DFT results

r2SCAN + SOC predicts that p-type transport in Sr2TeF2 (I4/mmm) has a maximum power factor divided by relaxation time at 300 K of 48 ×10¹⁰ W/(m K² s), a maximum power factor divided by relaxation time at 600 K of 95 ×10¹⁰ W/(m K² s) and a maximum power factor divided by relaxation time at 900 K of 120 ×10¹⁰ W/(m K² s). r2SCAN + SOC gives electrons in SrAg2Te2 (P-3m1) a maximum power factor divided by relaxation time at 300 K of 1.5 ×10¹⁰ W/(m K² s), a maximum power factor divided by relaxation time at 600 K of 4.6 ×10¹⁰ W/(m K² s) and a maximum power factor divided by relaxation time at 900 K of 16 ×10¹⁰ W/(m K² s).